{"formula": "zirconium indium nitride (Zr2InN)", "sg": "R-3m, No. 166", "xc": "r²SCAN", "resistivity at 300 K (a) [μΩ cm]": 30, "resistivity at 300 K (c) [μΩ cm]": 34}